Calculations on BaPb3Se4 (Cmmm) with BEEF-vdW (remark: doubtful) yield a hole effective mass (harmonic mean over directions) of 0.194 mₑ.